{"compound": "dissociative electron attachment to gas-phase SnCl3I yielding SnCl3⁻ + I", "method": "ωB97M-V//ωB97X-D3(BJ)", "remark": "not checked against measurements", "thermodynamic threshold energy at 0 K [eV]": -1.75}
{"compound": "H/4H-SiC(0001) at a coverage of one H on every surface Si site", "system": "etch step (*C)3SiH + HCl(g) → (*C)2SiHCl + *CH (HCl breaking the Si-C back bond), cell area 0.98 nm²", "method": "r2SCAN+rVV10", "remark": "on the hexagonally stacked one of this polytype's two terraces; charges from the smooth valence density", "q_Bader(reacting C) at the TS [e]": -2.46, "q_Bader(reacting Si) at the TS [e]": 2.66, "q_Bader(reacting Cl) at the TS [e]": -0.57, "q_Bader(reacting H) at the TS [e]": 0.28}
{"compound": "gaseous Hf(NH2)", "system": "name: amidohafnium", "method": "ωB97M-V without VV10//ωB97X-D3(BJ)", "dipole moment [D]": 0.51}
{"compound": "the reaction SiBrCl3* → SiBrCl2* + Cl* on Si-terminated Mo5Si3(110)", "method": "harmonic transition-state theory on RPBE//rev-vdW-DF2", "remark": "the reactant is unbound in this method, so this means little", "log₁₀ of the forward rate constant kf (s⁻¹) at 200 °C": 3.9, "log₁₀ of the forward rate constant kf (s⁻¹) at 300 °C": 5.4, "log₁₀ of the forward rate constant kf (s⁻¹) at 400 °C": 6.4}
{"compound": "Si-N bond-breaking reaction in wet etching of silicon nitride by aqueous H3PO4 plus H3O⁺ (cluster model Si(NHSiH3)2F-NHSiH3)", "system": "3 extra explicit H2O, [preassociated etchant] = 1 M, associative mechanism", "method": "ωB97M-V/SMD//B3LYP-D4", "remark": "this method missed its lab check", "electronic energy ΔE of the prereaction complex referenced to the free reactants [kJ mol⁻¹]": -43.7, "electronic energy of TS1 (Si–O bond formation) relative to the isolated reactants [kJ mol⁻¹]": -43.9, "adduct-intermediate electronic energy measured from the reactants at infinite separation [kJ mol⁻¹]": -81.5, "electronic energy of the silicon–nitrogen bond cleavage transition state (TS2) referenced to the infinitely separated reactants [kJ mol⁻¹]": -50.9, "electronic energy change from the isolated reactants to the product complex [kJ mol⁻¹]": -105.3}
{"compound": "hydroxylated monoclinic HfO2(-111) surface (2.3 terminal OH/nm², 2.3 bridging OH/nm²)", "system": "surface O atom (bonded to H and 2 Hf; 0.3 Å below the adsorbate-free surface's top heavy atom) beside the adsorbed product of the step O-H* + Ru(EtCp)2 → O-Ru(EtCp)* + EtCpH, adsorption density 0.76 nm⁻²", "method": "HSE06 ΔSCF on r2SCAN+rVV10 geometries", "remark": "its lab check passed, but had no case like this; the product may have lower forms", "O 1s core ionization energy (relative to the vacuum level of the surface with no adsorbate, calibrated using one experimental peak) [eV]": 536.30, "O 1s binding energy shift relative to the substrate peak [eV]": 1.11}
{"compound": "cleavage of a bond to H in SiH2N(C(CH3)(NCH3))(CH3)* forming SiHN(C(CH3)(NCH3))(CH3)* and H* on NiSi(111) terminated by a mixed Ni/Si layer", "method": "harmonic transition-state theory on optB88-vdW//rev-vdW-DF2", "remark": "the same calculation in rev-vdW-DF2 missed its lab check on barriers; the barrier may be too low, as DFT didn't follow the whole path", "log₁₀ of the forward rate constant kf (s⁻¹) at 200 °C": 5.9, "log₁₀ of the forward rate constant kf (s⁻¹) at 300 °C": 7.4, "log₁₀ of the forward rate constant kf (s⁻¹) at 400 °C": 8.5}
{"compound": "dissociative ionization of gaseous Y(OH)3 to Y(OH)2⁺ + OH + 2e⁻ by electron impact", "method": "PBE0-D3(BJ)//ωB97X-D3(BJ)", "remark": "not checked against measurements", "thermodynamic threshold energy at 0 K [eV]": 10.75}